DFT-HSE06 predicts that MgSnAs2O8 (C2/m) has a computed band gap E_g of 3.7 eV.
PBEsol+DMFT gives Mn2GeI6 (C2/m) a maximum long-time d-shell magnetic moment in the paramagnetic phase of 4.876 Bohr magnetons and an instantaneous d-shell moment (maximum over sites) of 4.889 Bohr magnetons.
DFT-r2SCAN predicts that rhombohedral CsIO3 (R3m) (-2.4% biaxial strain in the (0001) plane) has an energy difference ΔE with respect to the unstrained lattice of 4.967 meV per atom and a mean in-plane stress (negative in compression) of -1.498 GPa.
G0W0+BSE gives monoclinic barium strontium oxide BaSrO4 (C2/m) (at 12 GPa) a lowest direct exciton binding energy of 1.383 eV, a reflectance at 589 nm of 9.146 % and a n(589 nm) of 1.867.
rev-vdW-DF2 gives trigonal SiSb4Te7 (P-3m1) (-1.2% biaxial strain in the (0001) plane) an energy difference ΔE with respect to the unstrained lattice of 2.094 meV per atom and a mean in-plane stress (negative in compression) of -0.899 GPa.
MS-B86bl predicts that cubic Ba4Co intermetallic (Pm-3m) has a near-Fermi-level density of states (DOS, window half-width ≈ 0.2 eV) of 1.188 states/eV per atom.
SCAN gives beta-Sn a near-Fermi-level density of states (DOS, window half-width ≈ 0.2 eV) of 0.456 states/eV per atom and a ⟨v_F⟩ of 13.16 10⁵ m/s.
DFT-r2SCAN gives tetragonal Sc4TaNbCo6 intermetallic (I4/mmm) a near-Fermi-level density of states (DOS, window half-width ≈ 0.4 eV) of 0.472 states/eV per atom, a spin polarization near E_F of 62.94 %, a polycrystalline shear modulus in the Voigt-Reuss-Hill approximation of 72.37 GPa, an E_VRH of 182.7 GPa, an elastic stiffness coefficient c11 of 234.9 GPa and an elastic stiffness coefficient c12 of 82.16 GPa.